First-principles data

## Hf8C3N4 [C2/m]
r2SCAN meta-GGA results
resistivity times mean free path along worst axis: 25.8 ×10⁻¹⁶ Ω m²

## CaAu4InGa2 [R-3m]
r2SCAN meta-GGA results
absorption of a small sphere in water (400 to 700 nm): 12 μm²/μm³
absorption of a small sphere in water (700 to 1350 nm): 2.8 μm²/μm³